First-principles data

An interstitial hydrogen atom neighboring carbon on the silicon site (Hᵢ–C(Si)) in 4H-silicon carbide (4H polytype, charge -1, Cs symmetry, atom: the defect's H, with 1 C as neighbours) was studied in r²SCAN, where its largest principal self-force constant with all other atoms frozen equals 23.3 eV/Å², its intermediate principal value of the onsite force-constant tensor Φ_ii (all other atoms clamped) equals 6.59 eV/Å², its lowest eigenvalue of the single-atom Hessian (all other atoms frozen) equals 6.41 eV/Å² and its harmonic zero-point energy difference (H minus D) equals 92 meV.

An interstitial hydrogen atom neighboring fluorine replacing oxygen (Hᵢ–F(O)) in monoclinic hafnium oxide (charge -2, at a 4-fold site of O, C1 symmetry, atom: the defect's F, with 3 Hf, 1 H and 5 O as neighbours) was studied in r²SCAN, where its largest principal self-force constant with all other atoms frozen equals 16.6 eV/Å², its intermediate principal value of the onsite force-constant tensor Φ_ii (all other atoms clamped) equals 8.62 eV/Å² and its lowest eigenvalue of the single-atom Hessian (all other atoms frozen) equals 5.11 eV/Å².

Within r²SCAN, nitrogen on the oxygen site neighboring nitrogen on the oxygen site (NO–NO) in sinoite (disilicon dinitride oxide) (charge +2, C1 but nearly Cs symmetry, atom: the other of the defect's two N, with 1 N and 2 Si as neighbours) is found to have a largest principal self-force constant with all other atoms frozen of 54.0 eV/Å², an intermediate principal value of the onsite force-constant tensor Φ_ii (all other atoms clamped) of 27.9 eV/Å² and a lowest eigenvalue of the single-atom Hessian (all other atoms frozen) of 10.9 eV/Å².

An interstitial fluorine atom neighboring a vacancy (Fᵢ–Vac(Si)) in Si (silicon) (charge +1, Cs symmetry, atom: the defect's F, with 1 Si as neighbours) was studied in r²SCAN (remark: the structure may be metastable in r2SCAN), where its largest principal self-force constant with all other atoms frozen equals 21.1 eV/Å², its intermediate principal value of the onsite force-constant tensor Φ_ii (all other atoms clamped) equals 1.54 eV/Å² and its lowest eigenvalue of the single-atom Hessian (all other atoms frozen) equals 1.45 eV/Å².

Within r²SCAN, a native oxygen interstitial (Oᵢ) in alpha-alumina (R3̄c) (charge 0, C2 symmetry, atom: the defect's O, with 1 O and 3 Al as neighbours) is found to have a largest principal self-force constant with all other atoms frozen of 33.2 eV/Å², an intermediate principal value of the onsite force-constant tensor Φ_ii (all other atoms clamped) of 16.5 eV/Å² and a lowest eigenvalue of the single-atom Hessian (all other atoms frozen) of 10.8 eV/Å².

Within r²SCAN, Hf on Si's site next to interstitial H in alpha-quartz SiO2 (P3221) (charge +1, C1 symmetry, atom: the defect's H, with 1 O as neighbours) (remark: further local modes may be missing) is found to have a largest principal self-force constant with all other atoms frozen of 36.7 eV/Å², an intermediate principal value of the onsite force-constant tensor Φ_ii (all other atoms clamped) of 4.85 eV/Å², a lowest eigenvalue of the single-atom Hessian (all other atoms frozen) of 1.54 eV/Å² and a harmonic zero-point energy difference (H minus D) of 87 meV.

An interstitial carbon atom (Cᵢ) in beta-silicon nitride (charge -1, Cs symmetry, atom: the defect's C, with 1 N and 3 Si as neighbours) was studied in r²SCAN, where its largest principal self-force constant with all other atoms frozen equals 35.9 eV/Å², its intermediate principal value of the onsite force-constant tensor Φ_ii (all other atoms clamped) equals 29.7 eV/Å² and its lowest eigenvalue of the single-atom Hessian (all other atoms frozen) equals 21.6 eV/Å².

Within r²SCAN, an interstitial hydrogen atom neighboring titanium replacing hafnium (Hᵢ–Ti(Hf)) in zircon-type hafnium silicate (charge +1, C1 symmetry, atom: the defect's H, with 1 O as neighbours) is found to have a largest principal self-force constant with all other atoms frozen of 39.7 eV/Å², an intermediate principal value of the onsite force-constant tensor Φ_ii (all other atoms clamped) of 4.64 eV/Å², a lowest eigenvalue of the single-atom Hessian (all other atoms frozen) of 1.94 eV/Å² and a harmonic zero-point energy difference (H minus D) of 90 meV.

A zinc vacancy defect neighboring silicon replacing gallium (VZn–SiGa) in InGaZnO₄ (IGZO) (P2/m) (Ga and Zn ordered in rows, charge -1, C1 symmetry, atom: the defect's Si, with 4 O as neighbours) was studied in r²SCAN, where its largest principal self-force constant with all other atoms frozen equals 48.0 eV/Å², its intermediate principal value of the onsite force-constant tensor Φ_ii (all other atoms clamped) equals 40.6 eV/Å² and its lowest eigenvalue of the single-atom Hessian (all other atoms frozen) equals 30.3 eV/Å².

Substitutional silicon neighboring substitutional nitrogen (SiGe–NGe) in Ge (germanium) (at the measured lattice, charge +1, C3v symmetry, atom: the defect's Si, with 1 N and 3 Ge as neighbours) was studied in r²SCAN, where its largest principal self-force constant with all other atoms frozen equals 11.6 eV/Å², its intermediate principal value of the onsite force-constant tensor Φ_ii (all other atoms clamped) equals 11.6 eV/Å² and its lowest eigenvalue of the single-atom Hessian (all other atoms frozen) equals 11.6 eV/Å².

Y on Zr's site next to interstitial H in HfZrO4 (Pc) (polar orthorhombic phase, Hf and Zr in alternate (001) planes, charge -2, C1 symmetry, atom: the defect's H, with 1 Hf, 1 Zr, 5 O and 1 Y as neighbours) was studied in r²SCAN, where its largest principal self-force constant with all other atoms frozen equals 7.77 eV/Å², its intermediate principal value of the onsite force-constant tensor Φ_ii (all other atoms clamped) equals 5.47 eV/Å², its lowest eigenvalue of the single-atom Hessian (all other atoms frozen) equals 4.29 eV/Å² and its harmonic zero-point energy difference (H minus D) equals 67 meV.

An interstitial hydrogen atom neighboring boron replacing beryllium (Hᵢ–B(Be)) in bromellite (beryllium oxide) (charge -2, C1 symmetry, atom: the defect's H, with 1 B as neighbours) was studied in r²SCAN, where its largest principal self-force constant with all other atoms frozen equals 31.3 eV/Å², its intermediate principal value of the onsite force-constant tensor Φ_ii (all other atoms clamped) equals 6.00 eV/Å², its lowest eigenvalue of the single-atom Hessian (all other atoms frozen) equals 4.38 eV/Å² and its harmonic zero-point energy difference (H minus D) equals 93 meV.

Substitutional oxygen neighboring substitutional beryllium (OC–BeC) in C (carbon) (Fd3̄m) (charge -2, Cs symmetry, atom: the defect's Be, with 1 O and 3 C as neighbours) was studied in r²SCAN, where its largest principal self-force constant with all other atoms frozen equals 33.2 eV/Å², its intermediate principal value of the onsite force-constant tensor Φ_ii (all other atoms clamped) equals 30.7 eV/Å² and its lowest eigenvalue of the single-atom Hessian (all other atoms frozen) equals 22.2 eV/Å².

Within r²SCAN, an interstitial hydrogen atom (Hᵢ) in GaP (gallium phosphide) (charge -1, C3v symmetry, atom: the defect's H, with 1 Ga as neighbours) is found to have a largest principal self-force constant with all other atoms frozen of 6.43 eV/Å², an intermediate principal value of the onsite force-constant tensor Φ_ii (all other atoms clamped) of 2.43 eV/Å², a lowest eigenvalue of the single-atom Hessian (all other atoms frozen) of 2.42 eV/Å² and a harmonic zero-point energy difference (H minus D) of 53 meV.

Within r²SCAN, an interstitial hydrogen atom (Hᵢ) in tungstenite (tungsten disulfide) (P6₃/mmc) (2H polytype, at the measured lattice, charge 0, Cs symmetry, atom: the defect's H, with 1 S as neighbours) is found to have a largest principal self-force constant with all other atoms frozen of 12.1 eV/Å², an intermediate principal value of the onsite force-constant tensor Φ_ii (all other atoms clamped) of 1.55 eV/Å², a lowest eigenvalue of the single-atom Hessian (all other atoms frozen) of 1.18 eV/Å² and a harmonic zero-point energy difference (H minus D) of 54 meV.

An interstitial hydrogen atom neighboring tin replacing gallium (Hᵢ–Sn(Ga)) in GaN (gallium nitride) (charge 0, Cs symmetry, atom: the defect's H, with 1 Sn and 2 Ga as neighbours) was studied in r²SCAN, where its largest principal self-force constant with all other atoms frozen equals 10.8 eV/Å², its intermediate principal value of the onsite force-constant tensor Φ_ii (all other atoms clamped) equals 6.02 eV/Å², its lowest eigenvalue of the single-atom Hessian (all other atoms frozen) equals 4.94 eV/Å² and its harmonic zero-point energy difference (H minus D) equals 74 meV.

Within r²SCAN, an interstitial hydrogen atom neighboring boron replacing aluminum (Hᵢ–B(Al)) in AlN (aluminum nitride) (charge -1, Cs symmetry, atom: the defect's H, with 1 B and 2 Al as neighbours) is found to have a largest principal self-force constant with all other atoms frozen of 20.7 eV/Å², an intermediate principal value of the onsite force-constant tensor Φ_ii (all other atoms clamped) of 10.1 eV/Å², a lowest eigenvalue of the single-atom Hessian (all other atoms frozen) of 7.72 eV/Å² and a harmonic zero-point energy difference (H minus D) of 98 meV.

Within r²SCAN, a native oxygen interstitial neighboring gallium replacing indium (Oᵢ–Ga(In)) in bixbyite indium oxide (Ia3̄) (charge 0, C1 symmetry, atom: the defect's O, with 1 O, 1 Ga and 1 In as neighbours) is found to have a largest principal self-force constant with all other atoms frozen of 28.2 eV/Å², an intermediate principal value of the onsite force-constant tensor Φ_ii (all other atoms clamped) of 14.4 eV/Å² and a lowest eigenvalue of the single-atom Hessian (all other atoms frozen) of 2.84 eV/Å².